Simulation summary

| crystal | case | functional | conduction band minimum below the vacuum level [eV] |
|---|---|---|---|
| BiSbS3 | sheet | PBE+D3 | 5.06 |